At the r2SCAN+rVV10 level, Ni(001) on SiC(10−10) (4H structure) shows a separation between the metal and substrate slabs of 1.54 Å.